Simulation summary

crystal	system	method	remark	result
antiparallel bilayer of H-WTe2 on H-MoTe2 in AbA BaB stacking	sites lettered from the bottom, anions in capitals, strained to a common lattice	r²SCAN+rVV10	not checked against measurements	E_VBM(K) − E_vac (top side) -4.878 eV; wavefunction weight on layer 1 from the bottom at the valence band edge Ev 10 %; wavefunction weight on layer 2 from the bottom at the valence band edge Ev 90 %; K-valley conduction band edge Ec relative to the vacuum level on the upper side -3.861 eV; layer-resolved CBM weight (layer 1, numbered bottom to top) 100 %; layer-resolved CBM weight (layer 2, numbered bottom to top) 0.00 %
pair of neutral B and La atoms in vacuum	lowest electronic state found, spin-unrestricted	scalar-relativistic r²SCAN	-	Nα − Nβ at R = 0.15 Å 2; Nα − Nβ at R = 0.25 Å 0.00; Nα − Nβ at R = 0.3 Å 0.00; Nα − Nβ at R = 0.35 Å 0.00; Nα − Nβ at R = 0.4 Å 0.00; Nα − Nβ at R = 0.45 Å 0.00
pair of neutral Pd and I atoms in vacuum	lowest electronic state found	scalar-relativistic r²SCAN	-	energy separation of the two lowest-lying electronic configurations found at an internuclear distance of 2.2 Å 0.14 eV
amorphous HfO2 with 6.7 OH per nm²	reaction O-H* + HfCl4 → O-HfCl3* + HCl at a full inhibitor layer of butanethiol (bound by BuSH + OH* → C4H9S* + H2O; 3.3 per nm²), less one molecule per cell,, 1.19 nm² cell, gas at 10 Pa	transition-state theory on r²SCAN+rVV10	not checked against measurements; an unconfirmed saddle; one patch of a glass that a learned potential made; the separated products may be too high; with estimated vibrations	log10 of net reaction events per site per second at 150 °C, disregarding competing reactions 2.2; log10 of net reaction events per site per second at 250 °C, disregarding competing reactions 4.0; log10 of net reaction events per site per second at 350 °C, disregarding competing reactions 4.1